DFT results

With r2SCAN, we obtain for H|Ge1Si1|H at +0.45% strain with 15×10¹² electrons per cm² an electric-field-induced band gap shift of 20 meV.